Simulation summary

When zinc on the cobalt site in GaCoFeRu (F-43m, cubic) (25% Zn) is calculated with r2SCAN meta-GGA, the average DOS within approximately ±0.4 eV of the Fermi level is 0.365 states/eV per atom, the degree of spin polarisation around EF is 1.19 %, the total spin moment per cell is 17.76 Bohr magnetons and the maximum local spin moment is 3.041 Bohr magnetons.